Simulation summary

CHNH2 on Si/Ti-terminated Ti5Si3(0001) by rev-vdW-DF2 (remark: this method missed its lab check; the program warned about an electronic state) -> formation energy (gas-phase references: CH4, NH3, H2) -0.22 eV
F_Mo in MoSi2(112) (tetragonal, Si-terminated, site depth 1.1 Å), optimized geometry has F off its nominal site by BEEF-vdW on rescaled rev-vdW-DF2 geometries (remark: the same calculation in rev-vdW-DF2 missed its lab check on pure metals; metastable, as the impurity lies over 1 eV lower away from the site) -> formation energy of substitutional F on the Mo site relative to HF(g) − 1/2 H2(g) and Mo(s) 2.69 eV, segregation energy relative to the equivalent site 5.0 Å below the surface (negative if this site is favored) -1.87 eV
gas-phase dissociative electron attachment e⁻ + AlCl2(NHMe) → AlCl2⁻ + NHMe by ωB97M-V//ωB97X-D3(BJ) (remark: not checked against measurements) -> thermodynamic threshold energy at 0 K 1.89 eV
clean Si0.25Ge0.75(001)-2×1, band of the antisymmetric Si-H stretch of SiH3 bonded to Si (one mode per cell) at the reacting site after the step SiH4(g) → SiH3* + H* (at the two atoms of one dimer (bare Si and bare Si)), cell covering 2.5 square nanometres by rev-vdW-DF2 (remark: not checked against measurements; the product may have lower forms) -> integrated IR absorption intensity per cell, polarised along the surface normal 0.6 km/mol
amorphous indium gallium zinc oxide (In:Ga:Zn = 2:1:3 in atomic ratio) with interstitial oxygen, at a site where it rests at charge 0 as a peroxide ion, with O bonded to Ga at 1.91 Å, In at 2.38 Å, and O bonded to Zn at 2.01 Å, Zn at 2.02 Å, Zn at 2.15 Å by r2SCAN (remark: a learned potential made the glass; not checked against measurements, and a related check on crystals missed; a single hole may be bound too weakly; one site in one model; includes a lasting rearrangement of the glass) -> U_eff -0.19 eV
layered hexagonal (held flat) GaN with La on 8.33% of the cation sites, clamped to the wurtzite phase's (0001) plane at -3% biaxial strain, one quasi-random Ga44La4N48 cell by r2SCAN+rVV10 (remark: not checked against measurements) -> energy relative to the wurtzite film 558.2 meV per formula unit
surface reaction N(CH3)2* → CH3NCH2* + H* on the Si-terminated IrSi(011) surface (axes b < a < c) by harmonic transition-state theory on RPBE//rev-vdW-DF2 -> lg(k_fwd/s⁻¹) at 200 °C 4.6, lg(k_fwd/s⁻¹) at 300 °C 5.9, lg(k_fwd/s⁻¹) at 400 °C 6.8, log10 kb (s⁻¹ per site, unit coverages) at 300 °C 10.4
CH3CHCH/γ-TiAl(110) (Al-terminated) by rev-vdW-DF2 -> shortest C-Ti distance (adsorbate C, surface Ti) 2.18 Å, shortest C-Al distance (adsorbate C, surface Al) 2.10 Å, shortest H-Ti distance (adsorbate H, surface Ti) 1.89 Å, d_max(C-H) within the adsorbate 1.16 Å, longest C–C bond in the adsorbed species 1.52 Å
OsTiGe (Ima2), geometry optimized at the r²SCAN level, axis convention c < a < b by r2SCAN+SOC -> ρ₀λ product along a (constant mean free path approximation) 31.1 ×10⁻¹⁶ Ω m², b-axis ρ₀λ figure of merit in the constant-mean-free-path approximation 73.7 ×10⁻¹⁶ Ω m², ρ₀λ product along c (constant mean free path approximation) 66.5 ×10⁻¹⁶ Ω m², ρ0λ from the directionally averaged conductivity in the constant-mean-free-path approximation 49.4 ×10⁻¹⁶ Ω m²
Hg4Pt (Im-3m), DFT-r2SCAN optimised crystal structure by r2SCAN+SOC -> G/A (ballistic) across (001) 0.180 ×10¹⁵ S/m², G/A (ballistic) across (110) 0.181 ×10¹⁵ S/m², G/A (ballistic) across (111) 0.189 ×10¹⁵ S/m²
O-vacancy defect in a-In-Ga-Zn-O of metal composition In:Ga:Zn = 5:1:3 (atomic), simulation cell of 168 atoms, sample ID 6 by DD-PBE0 + transition-state theory with r2SCAN prefactors (remark: a learned potential made the glass; not checked against measurements) -> Ea(D) of the defect (q = +2, 100–400 °C) 1.31 eV, log10 of the frequency factor D0 for diffusion in cm²/s, charge +2, 100–400 °C 0.1
Gd-substituted polar orthorhombic ZrO2 with Gd on 6.25% of cation sites and 1.56% of the O sites vacant to compensate it, +3% biaxial strain relative to the polar phase's (001) plane, lowest-energy orientation for this phase, one Zr30Gd2O63 SQS cell by r2SCAN+rVV10 -> crystal volume per cation-sublattice site 35.56 Å3, average in-plane stress (positive = tensile, negative = compressive) 8.3 GPa